Crystal; Symmetry; Case; lab value; Method; Remark; Result
monoclinic Al₃Ga₂; C2/m, no. 12; (010) facet, 10.3 Å thick film; -; PBE; -; surface energy per unit area 0.8 J/m²
β-Ga₂O₃; -; (100) facet, 17.9 Å thick film; bulk Ga2O3 (β, C2/m): smallest direct gap 4.9 eV (ARPES); HSE06@PBE; -; calculated minimum direct energy gap 3.963 eV
monoclinic Co₂GeSi; P2₁, no. 4; -; -; PBEsol; -; enthalpy of formation -0.5 eV per atom
monoclinic HfO₄Sn; P2₁/m, no. 11; -; -; PBE; -; "mass density 8.396 g cm⁻³; average nearest-neighbor distance 2.062 angstrom; cell parameter a 5.494 angstrom; b-axis lattice constant 3.490 angstrom; lattice constant c 7.622 angstrom; lattice angle β of the conventional cell 102.2 deg"
cubic Al₃S₄; Fd-3m, no. 227; point defect V_Al (q = 0) (4-fold site), simulation box of 56 atoms; -; PBEsol; -; average DOS within approximately ±0.4 eV of the Fermi level 0.158 states/eV per atom
In3GaAs2Sb2; Pmm2; -; -; PBE+D3(BJ); doubtful: it includes the strain energy of another functional's geometry; enthalpy of formation -0.1 eV per atom
orthorhombic PtSi; Pnma; (010) surface, 9.0 Å film; -; PBE; doubtful; density of states at the Fermi level 0.340 states/eV per atom
monoclinic Al₂Ga₂N₃Sb; Pm, no. 6; point defect V_Ga (q = 0) (next to 1 N), simulation box of 32 atoms; -; r²SCAN; -; average DOS within approximately ±0.4 eV of the Fermi level 0.165 states/eV per atom
tetragonal NiRu; P4/mmm, no. 123; (110) facet, 9.0 Å thick film; -; vdW-DF-cx; -; E_vac − E_F 5.0 eV
α-CTa₂; P-3m1, no. 164; point defect V_C (q = 0), biaxial ε_∥ = -1.5% on (0001), 27 atoms/cell; -; r²SCAN; -; average DOS within approximately ±0.4 eV of the Fermi level 0.341 states/eV per atom
trigonal Hf₃S₈Ti; P-3m1, no. 164; two-dimensional structure, 2L; -; r²SCAN; -; ionisation energy 6.5 eV
monoclinic AgKO₂; P2₁/c, no. 14; -; -; PBEsol; without LO-TO splitting; ω_max(Γ) 546 cm^-1
WReO6; P4/mmm; V substituting for W, 1 in 4; -; PET-MAD-S 1.6 (machine-learned potential); -; substitution energy 0.7 eV
MgBeO2; P3m1; (11-20) surface, 10.5 Å film; -; HSE06@PBE; -; calculated minimum direct energy gap 5.062 eV
FeB-type GeZr; -; (001) facet, 10.8 Å thick film; -; MACE-MPA-0 (machine-learned potential); -; surface energy per unit area 1.5 J/m²
monoclinic InGaO3; C2/m; (100) surface, 6.5 Å film; bulk InGaO3 (β-Ga2O3 type, C2/m): band gap 3.3 eV (approximate); GLLB-SC; -; calculated bandgap 4.1 eV